First-principles data

amorphous In-Zn-O with In:Zn = 2:1, Zn atom (bonded to 4 O; 3.73 Å from the defect) at an O vacancy holding two H (charge 0; as two H on metals; the missing O was bonded to 4 In; nearest metals In at 2.1 Å, In at 2.3 Å, In at 2.4 Å, In at 2.8 Å and Zn at 3.7 Å) by DFT-r2SCAN (remark: not checked against measurements; a learned potential made the glass; with the core hole its sign may differ) => initial-state contribution to the Zn 1s binding energy shift from the average over Zn atoms in the defect-free film -0.20 eV, defect-induced initial-state shift in the Zn 1s binding energy of the same atom 0.02 eV
a-InGaZnO (In:Ga:Zn = 1:3:6), Zn atom (bonded to 3 O and 1 H; to 4 O without the defect; 1.77 Å from the defect) at an O vacancy holding one H (charge +1; as H on metal; the missing O was bonded to 1 Ga and 3 Zn; nearest metals Ga at 1.7 Å, Zn at 2.0 Å, Zn at 2.1 Å, Zn at 2.6 Å and Zn at 3.4 Å) by DFT-r2SCAN (remark: not checked against measurements; a learned potential made the glass; without the cell's charged background, about 0.2 eV higher per unit of positive charge; with the core hole its sign may differ) => initial-state contribution to the Zn 1s binding energy shift from the average over Zn atoms in the defect-free film 0.85 eV, defect-induced initial-state shift in the Zn 1s binding energy of the same atom 0.82 eV
a-InGaZnO (In:Ga:Zn = 5:1:6), Zn atom (bonded to 4 O; 3.10 Å from the defect) at an O vacancy (charge +2; the missing O was bonded to 1 In, 1 Ga and 2 Zn; nearest metals Zn at 1.9 Å, Zn at 2.2 Å, Ga at 2.4 Å, In at 2.6 Å and Zn at 3.1 Å) by DFT-r2SCAN (remark: not checked against measurements; a learned potential made the glass; without the cell's charged background, about 0.2 eV higher per unit of positive charge; with the core hole its sign may differ) => initial-state contribution to the Zn 1s binding energy shift from the average over Zn atoms in the defect-free film 0.17 eV, defect-induced initial-state shift in the Zn 1s binding energy of the same atom -0.18 eV
amorphous In-Ga-Zn oxide (In:Ga:Zn = 2:1:3), Zn atom (bonded to 3 O; to 4 O without the defect; 2.57 Å from the defect) at an O vacancy (charge +2; the missing O was bonded to 1 Ga and 3 Zn; nearest metals Zn at 2.2 Å, Ga at 2.2 Å, Zn at 2.2 Å, Zn at 2.6 Å and Ga at 3.2 Å) by DFT-r2SCAN (remark: not checked against measurements; a learned potential made the glass; includes a lasting rearrangement of the glass; without the cell's charged background, about 0.2 eV higher per unit of positive charge; with the core hole its sign may differ) => initial-state contribution to the Zn 1s binding energy shift from the average over Zn atoms in the defect-free film 1.13 eV, defect-induced initial-state shift in the Zn 1s binding energy of the same atom 0.90 eV
amorphous In-Zn-O with In:Zn = 1:2, Zn atom (bonded to 4 O; 3.41 Å from the defect) at an O vacancy holding two H (charge 0; as two H on metals; the missing O was bonded to 1 In and 3 Zn; nearest metals Zn at 1.9 Å, Zn at 2.0 Å, In at 2.1 Å, Zn at 2.7 Å and Zn at 2.9 Å) by DFT-r2SCAN (remark: not checked against measurements; a learned potential made the glass; with the core hole its sign may differ) => initial-state contribution to the Zn 1s binding energy shift from the average over Zn atoms in the defect-free film -0.33 eV, defect-induced initial-state shift in the Zn 1s binding energy of the same atom -0.16 eV
a-InGaZnO (In:Ga:Zn = 1:4:1), Zn atom (bonded to 4 O; 3.45 Å from the defect) at an O vacancy (charge 0; the missing O was bonded to 1 In, 1 Ga and 1 Zn; nearest metals In at 2.3 Å, Zn at 2.3 Å, Ga at 2.6 Å, Ga at 2.6 Å and Zn at 3.2 Å) by DFT-r2SCAN (remark: not checked against measurements; a learned potential made the glass; it may ionize in a larger cell; includes a lasting rearrangement of the glass; with the core hole its sign may differ) => initial-state contribution to the Zn 1s binding energy shift from the average over Zn atoms in the defect-free film -0.15 eV, defect-induced initial-state shift in the Zn 1s binding energy of the same atom -0.17 eV
a-InGaZnO (In:Ga:Zn = 3:2:1), Zn atom (bonded to 4 O; 3.18 Å from the defect) at an O vacancy with two H 2.1 and 4.1 Å away (charge +2; as one H on metal and a hydroxyl; the missing O was bonded to 1 In and 2 Ga; the metals nearest to the vacant site are Ga at 2.4 Å, In at 2.5 Å, Ga at 2.6 Å, In at 3.2 Å and In at 3.3 Å) by DFT-r2SCAN (remark: not checked against measurements; a learned potential made the glass; without the cell's charged background, about 0.2 eV higher per unit of positive charge; with the core hole its sign may differ) => initial-state contribution to the Zn 1s binding energy shift from the average over Zn atoms in the defect-free film -0.55 eV, defect-induced initial-state shift in the Zn 1s binding energy of the same atom 0.17 eV
amorphous Ga-Zn-O with Ga:Zn = 1:2, Zn atom (bonded to 4 O; 2.58 Å from the defect) at interstitial H (charge -1; as H on metal; nearest metals Zn at 1.7 Å, Zn at 1.8 Å, Zn at 1.9 Å, Zn at 2.6 Å and Zn at 3.3 Å) by DFT-r2SCAN (remark: not checked against measurements; a learned potential made the glass; usually not the lowest form at this charge; without the cell's charged background, about 0.2 eV higher per unit of positive charge; with the core hole its sign may differ) => initial-state contribution to the Zn 1s binding energy shift from the average over Zn atoms in the defect-free film 0.07 eV, defect-induced initial-state shift in the Zn 1s binding energy of the same atom -0.06 eV
amorphous In-Zn-O with In:Zn = 1:5, Zn atom (bonded to 4 O; 2.43 Å from the defect) at interstitial H (charge +1; as a hydroxyl; nearest metals Zn at 2.3 Å, Zn at 2.4 Å, In at 2.5 Å, In at 2.7 Å and Zn at 2.9 Å) by DFT-r2SCAN (remark: not checked against measurements; a learned potential made the glass; without the cell's charged background, about 0.2 eV higher per unit of positive charge; with the core hole its sign may differ) => initial-state contribution to the Zn 1s binding energy shift from the average over Zn atoms in the defect-free film -0.04 eV, defect-induced initial-state shift in the Zn 1s binding energy of the same atom 0.14 eV
amorphous InGaZnO$_{4}$ with a low mass density of 5.24 g cm⁻³, Zn atom (bonded to 3 O and 1 H; to 4 O without the defect; 1.69 Å from the defect) at an O vacancy with one H 2.4 Å away (charge -1; as H on metal; the missing O was bonded to 1 Ga and 2 Zn; the metals nearest to the vacant site are Zn at 1.5 Å, Ga at 1.6 Å, Zn at 1.6 Å, Zn at 3.5 Å and Ga at 3.6 Å) by DFT-r2SCAN (remark: not checked against measurements; a learned potential made the glass; metals trap two of the electrons, and in HSE06 such forms are almost never as stable as charge +1; without the cell's charged background, about 0.2 eV higher per unit of positive charge; with the core hole its sign may differ) => initial-state contribution to the Zn 1s binding energy shift from the average over Zn atoms in the defect-free film 0.02 eV, defect-induced initial-state shift in the Zn 1s binding energy of the same atom 0.10 eV
amorphous Ga-Zn oxide (Ga:Zn = 1:5), Zn atom (bonded to 4 O; 3.34 Å from the defect) at interstitial H (charge -1; as H on metal; nearest metals Zn at 1.7 Å, Zn at 2.0 Å, Zn at 2.4 Å, Zn at 2.5 Å and Zn at 2.9 Å) by DFT-r2SCAN (remark: not checked against measurements; a learned potential made the glass; usually not the lowest form at this charge; without the cell's charged background, about 0.2 eV higher per unit of positive charge; with the core hole its sign may differ) => initial-state contribution to the Zn 1s binding energy shift from the average over Zn atoms in the defect-free film 0.05 eV, defect-induced initial-state shift in the Zn 1s binding energy of the same atom 0.04 eV
a-InGaZnO (In:Ga:Zn = 10:1:1), Zn atom (bonded to 4 O; 3.75 Å from the defect) at interstitial H (charge -1; as H on metal; nearest metals Zn at 1.8 Å, In at 1.9 Å, In at 2.9 Å, In at 3.3 Å and In at 3.4 Å) by DFT-r2SCAN (remark: not checked against measurements; a learned potential made the glass; the structure isn't a minimum in HSE06; usually not the lowest form at this charge; without the cell's charged background, about 0.2 eV higher per unit of positive charge; with the core hole its sign may differ) => initial-state contribution to the Zn 1s binding energy shift from the average over Zn atoms in the defect-free film -0.21 eV, defect-induced initial-state shift in the Zn 1s binding energy of the same atom -0.21 eV
amorphous In-Zn-O with In:Zn = 1:3, Zn atom (bonded to 5 O and 1 H; to 5 O without the defect; 2.07 Å from the defect) at an O vacancy holding one H (charge -1; as H on metal; the missing O was bonded to 1 In and 3 Zn; nearest metals Zn at 1.3 Å, In at 2.0 Å, Zn at 2.1 Å, Zn at 2.3 Å and Zn at 3.1 Å) by DFT-r2SCAN (remark: not checked against measurements; a learned potential made the glass; it may ionize in a larger cell; metals trap two of the electrons, and in HSE06 such forms are almost never as stable as charge +1; without the cell's charged background, about 0.2 eV higher per unit of positive charge; with the core hole its sign may differ) => initial-state contribution to the Zn 1s binding energy shift from the average over Zn atoms in the defect-free film -0.16 eV, defect-induced initial-state shift in the Zn 1s binding energy of the same atom 0.03 eV
a-InGaZnO (In:Ga:Zn = 1:1:2), Zn atom (bonded to 4 O; 2.86 Å from the defect) at an O vacancy holding one H (charge -1; as H on metal; the missing O was bonded to 1 In, 1 Ga and 2 Zn; nearest metals In at 1.6 Å, Ga at 1.6 Å, Zn at 2.5 Å, Ga at 2.9 Å and Zn at 2.9 Å) by DFT-r2SCAN (remark: not checked against measurements; a learned potential made the glass; metals trap two of the electrons, and in HSE06 such forms are almost never as stable as charge +1; without the cell's charged background, about 0.2 eV higher per unit of positive charge; with the core hole its sign may differ) => initial-state contribution to the Zn 1s binding energy shift from the average over Zn atoms in the defect-free film -0.43 eV, defect-induced initial-state shift in the Zn 1s binding energy of the same atom 0.00 eV
amorphous Ga-Zn oxide (Ga:Zn = 2:1), Zn atom (bonded to 3 O; to 4 O without the defect; 3.69 Å from the defect) at an O vacancy holding one H (charge -1; as H on metal; the missing O was bonded to 2 Ga and 1 Zn; nearest metals Zn at 1.8 Å, Ga at 1.8 Å, Ga at 2.4 Å, Ga at 3.0 Å and Ga at 3.2 Å) by DFT-r2SCAN (remark: not checked against measurements; a learned potential made the glass; it may ionize in a larger cell; metals trap two of the electrons; without the cell's charged background, about 0.2 eV higher per unit of positive charge; with the core hole its sign may differ) => initial-state contribution to the Zn 1s binding energy shift from the average over Zn atoms in the defect-free film 0.40 eV, defect-induced initial-state shift in the Zn 1s binding energy of the same atom 0.08 eV
a-InGaZnO (In:Ga:Zn = 4:1:1), Zn atom (bonded to 5 O; 3.54 Å from the defect) at interstitial H (charge -1; as a hydroxyl; nearest metals In at 2.6 Å, In at 2.7 Å, In at 2.7 Å, In at 2.7 Å and In at 2.7 Å) by DFT-r2SCAN (remark: not checked against measurements; a learned potential made the glass; the structure isn't a minimum in HSE06; it may ionize in a larger cell; metals trap two of the electrons, and in HSE06 such forms are almost never as stable as charge +1; without the cell's charged background, about 0.2 eV higher per unit of positive charge; with the core hole its sign may differ) => initial-state contribution to the Zn 1s binding energy shift from the average over Zn atoms in the defect-free film -0.04 eV, defect-induced initial-state shift in the Zn 1s binding energy of the same atom 0.07 eV